Ta2N (P-31m), +1.5% biaxial strain in the (0001) plane; DFT-r2SCAN; strain normal to the (0001) plane -1.166 %
Zr2TiS2Se4 (P3m1), -1% biaxial strain in the (0001) plane; r²SCAN+D3(BJ); strain normal to the (0001) plane 0.464 %
Co₃Pt₂ (P3̄m1), biaxially strained by +1.5% in the (0001) plane; DFT-PBEsol; strain normal to the (0001) plane -1.114 %
silicon diphosphate (P6₃/m), biaxially strained by +1% in the (0001) plane; DFT-PBEsol; strain normal to the (0001) plane -0.276 %
P₂PbSi (P3m1), biaxially strained by -4.5% in the (0001) plane; rev-vdW-DF2; strain normal to the (0001) plane 0.666 %
YNi4B (P6/mmm), -0.5% biaxial strain in the (0001) plane; DFT-r2SCAN; strain normal to the (0001) plane 0.363 %
Al₆CuIr₃ (P3m1), biaxially strained by +2% in the (0001) plane; DFT-r2SCAN; strain normal to the (0001) plane -1.266 %
N₅Nb₂Ta₂V (P6̄m2), biaxially strained by +3% in the (0001) plane; DFT-r2SCAN; strain normal to the (0001) plane -0.914 %